formula	space group	system	theory	remark	Pt–O distance for the 2 nearest O atoms among the neighbors of Pt and of its initial site [angstrom]	Pt–O stretching force constant for the 2 nearest O atoms among the neighbors of Pt and of its initial site [eV/Å²]	platinum–oxygen separation (3rd closest O atom neighbouring Pt or its initial position) [angstrom]	Pt–O stretching force constant for the 3rd nearest O among the neighbors of Pt and of its initial site [eV/Å²]	4th shortest Pt···O contact distance among O atoms adjacent to Pt or to its initial position [angstrom]	k_stretch(Pt–O) for the 4th closest O to Pt among those adjacent to it or to its initial site [eV/Å²]
ZnInGaO4	R3m	Pt on Ga's site, ordered model, charge -1, Pt relaxed off the site	PBEsol	its small supercell probably lowers the symmetry	1.99	14.8	2.02	11.3	2.04	11.0